First-principles data

[DFT (r2SCAN)] Ga₂SbP (space group P-4m2): net spin moment = 0.00 μB/atom
[DFT (r2SCAN)] LaPdCd₂ (space group Cmcm): mean atomic volume = 23.2 Å3/atom
[the study of a defect (r²SCAN, against HSE06's band edges, with one trapped carrier's self-interaction removed)] La3YO6 (space group R-3), interstitial Be: E_f(defect) at EF = (EV + EC)/2 for the most favorable chemical potentials = -1.18 eV, formation energy of the interstitial with the Fermi level at midgap, referenced to the pure element = -1.32 eV
[DFT (r2SCAN)] Ca16IrSi7O32 (space group Cm) (remark: the magnetic order is undecided): net spin moment = 0.02 μB/atom
[DFT (r2SCAN)] Pd₁₂GaBi₃ (space group P4/mmm), (112) face: E_vac − EF = 4.36 eV
[DFT (r2SCAN)] BaPt₂SnBi (space group P2₁/m): formation energy from the elements = -0.78 eV atom⁻¹
[DFT (r2SCAN)] ε-Ag3Sn (space group Pmmn), interstitial H: E_bind (single H interstitial) = -0.92 eV, relaxation volume of one H interstitial = 6.3 Å3, net cell magnetic moment change ΔM for one added H atom = 0.00 μ_B
[r²SCAN+U] MnFeSiO5 (space group Pnnm), neutral O vacancy: total magnetic moment change ΔM upon vacancy formation = 0.00 μ_B